Simulation summary

Calculations on a freestanding sheet of triclinic Re2SSe3 in P-1 (1 layer thick) with HSE06+D3 yield an average nearest-neighbor distance ⟨dNN⟩ of 2.404 Å, a vertical height h between the lowest and highest atoms of 3.440 Å, a lattice constant a of 6.507 Å and a b lattice parameter of 6.642 Å.
With r2SCAN+D4, we obtain for CaCu4Zn2 in I4/mmm an average volume per atom of 14.4 Å³/atom.
Calculations on a neutral Ge-on-Sn antisite defect in trigonal SnGe10Si in P3m1 (pure-element reservoirs, 48-atom supercell) with PET-OMat-S (machine-learned potential) yield a formation energy of -0.28 eV.
Calculations on a neutral vacant Ga site (site 2 of 3) in monoclinic Ga3Al3N5P in Pm (24-atom simulation cell) with vdW-DF-cx yield a net spin magnetisation per cell of 0.945 Bohr magnetons and a highest spin moment of any atom of 0.428 Bohr magnetons.